Simulation summary

a Ge vacancy near the interface of SiO2 on Si0.75Ge0.25(110) strained to Si (2.8 Å into the Si0.75Ge0.25 from interface 1, at a site bonded to 4 Si) was studied in HSE (remark: one site in one model), where its total spin magnetic moment (q = -1) equals 1 Bohr magnetons, its nearest Si–Si spacing across the vacancy for q = -1 equals 2.74 Å and its highest Hirshfeld atomic spin density, on Si, q = -1 equals 0.44 Bohr magnetons.
Within HSE, Si$_2$N$_2$O/Si(001) interface with a nearby oxygen vacancy (4.0 Å deep in the a-Si$_2$N$_2$O layer measured from interface 1, bonded to 2 Si) (remark: one site in one model) is found to have a total spin magnetic moment (q = +2) of 0.00 Bohr magnetons and a nearest Si–Si spacing across the vacancy for q = +2 of 4.62 Å.
nitrogen substituting for oxygen near the interface of amorphous HfO$_2$ on amorphous In$_3$GaZn$_2$O$_8$ (site in the amorphous In$_3$GaZn$_2$O$_8$ film, 6.4 Å off interface 1, bonds to 1 gallium, 2 indium and 1 zinc) was studied in HSE (remark: one site in one model; its depth differs with its charge), where its total spin magnetic moment (q = +4) equals 1 Bohr magnetons, its length of the shortest bond formed by the N atom, with O, charge state +4 equals 1.304 Å, its IAO charge of the N atom, charge state +4 equals 0.03 e and its highest Hirshfeld atomic spin density, on N, q = +4 equals 0.56 Bohr magnetons.
zinc substituting for hafnium near the interface of amorphous HfO$_2$ on amorphous InGaZnO$_4$ (0.5 Å deep in the a-HfO$_2$ layer measured from interface 2, bonded to 8 O) was studied in HSE (remark: one site in one model), where its total spin magnetic moment (q = 0) equals 0.00 Bohr magnetons, its length of the shortest bond formed by the Zn atom, with O, charge state 0 equals 1.965 Å and its IAO charge of the Zn atom, charge state 0 equals 1.52 e.
an O dangling bond (backed by one Si) with added H near the interface of amorphous SiO2 on monolayer MoS2 (1.1 Å into the amorphous SiO2 from interface 1) was studied in HSE06+D3(BJ) (remark: one site in one model), where its total spin magnetic moment (q = 0) equals 0.00 Bohr magnetons.
an O vacancy with 2 N in place of 2 O beside it near the interface of monoclinic HfO2(001) on amorphous SiO2 (0.7 Å into the monoclinic HfO2 from interface 1) was studied in HSE (remark: one site in one model), where its total spin magnetic moment (q = 0) equals 0.00 Bohr magnetons.
Within HSE, an N vacancy near the interface of pseudomorphic Al0.5Ga0.5N on GaN(0001) (1.6 Å into the GaN from interface 1, the Ga face, (0001), of GaN against Al0.5Ga0.5N, at a site bonded to 4 Ga) (remark: one site in one model) is found to have a total spin magnetic moment (q = 0) of 1 Bohr magnetons, a nearest Ga–Ga spacing across the vacancy for q = 0 of 2.93 Å and a highest Hirshfeld atomic spin density, on Ga, q = 0 of 0.16 Bohr magnetons.
Within HSE06+D3(BJ), an O vacancy with 2 N in place of 2 O beside it near the interface of amorphous Al2O3 on monolayer MoS2 (a-Al$_2$O$_3$ side of interface 1, d = 1.5 Å) (remark: one site in one model) is found to have a total spin magnetic moment (q = +2) of 0.00 Bohr magnetons.
the oxygen vacancy with an added sulfur atom near the interface of Al$_2$O$_3$ deposited on cation-terminated In$_{0.5}$Ga$_{0.5}$As(001) (0.1 Å into the In$_{0.5}$Ga$_{0.5}$As from interface 1, its upper cation-terminated (001) face against Al$_2$O$_3$) was studied in HSE (remark: one site in one model), where its total spin magnetic moment (q = 0) equals 0.00 Bohr magnetons, its length of the shortest bond formed by the S atom, with Al, charge state 0 equals 2.233 Å and its IAO charge of the S atom, charge state 0 equals -0.36 e.
a Si vacancy near the interface of SiO$_2$ on the (11$\bar{2}$0) face of 4H-SiC (distance to interface 1: 5.3 Å, within 4H-SiC, site coordination: 4 C) was studied in HSE (remark: one site in one model), where its total spin magnetic moment (q = -1) equals 3 Bohr magnetons, its nearest C–C spacing across the vacancy for q = -1 equals 3.31 Å and its highest Hirshfeld atomic spin density, on C, q = -1 equals 0.49 Bohr magnetons.
Within HSE, Si$_3$N$_4$/Si(111) interface with a nearby nitrogen vacancy (3.2 Å deep in the a-Si$_3$N$_4$ layer measured from interface 1, bonded to 3 Si) (remark: one site in one model) is found to have a total spin magnetic moment (q = 0) of 1 Bohr magnetons, a nearest Si–Si spacing across the vacancy for q = 0 of 2.53 Å and a highest Hirshfeld atomic spin density, on Si, q = 0 of 0.41 Bohr magnetons.
Within HSE, copper substituting for gallium near the interface of amorphous Al$_2$O$_3$ on amorphous InGa$_3$Zn$_2$O$_8$ (0.4 Å deep in the a-InGa$_3$Zn$_2$O$_8$ layer measured from interface 1, bonded to 4 O) (remark: one site in one model) is found to have a total spin magnetic moment (q = -2) of 0.00 Bohr magnetons, a length of the shortest bond formed by the Cu atom, with O, charge state -2 of 1.852 Å and an IAO charge of the Cu atom, charge state -2 of 0.70 e.
missing O atom with N added, near the boundary of amorphous La$_2$O$_3$ on amorphous SiO$_2$ (a-La$_2$O$_3$ side of interface 1, d = 0.5 Å) was studied in HSE (remark: one site in one model), where its total spin magnetic moment (q = +3) equals 0.00 Bohr magnetons, its length of the shortest bond formed by the N atom, with O, charge state +3 equals 1.215 Å and its IAO charge of the N atom, charge state +3 equals -0.13 e.
SiO$_2$/Ge(001) interface with a nearby oxygen vacancy (at a depth of 0.7 Å in amorphous SiO$_2$ from interface 2, with 1 Ge and 1 Si nearest neighbors) was studied in HSE (remark: one site in one model), where its total spin magnetic moment (q = 0) equals 0.00 Bohr magnetons and its minimum Si-Ge distance across the vacancy (q = 0) equals 2.48 Å.
a Si dangling bond back-bonded to three N atoms near the Si$_3$N$_4$/GaN(1$\bar{1}$00) interface (a-Si$_3$N$_4$ side of interface 1, d = 4.5 Å) was studied in HSE (remark: one site in one model), where its total spin magnetic moment (q = -1) equals 0.00 Bohr magnetons, its length of the shortest bond formed by the Si atom, with N, charge state -1 equals 1.762 Å and its IAO charge of the Si atom, charge state -1 equals 0.66 e.
V_O defect in the interface region of a-ZrO$_2$ on a-Al$_2$O$_3$ (at a depth of 0.1 Å in amorphous Al$_2$O$_3$ from interface 1, with 2 Al and 1 Zr nearest neighbors) was studied in HSE (remark: one site in one model), where its total spin magnetic moment (q = -2) equals 0.00 Bohr magnetons and its nearest Al–Al spacing across the vacancy for q = -2 equals 2.56 Å.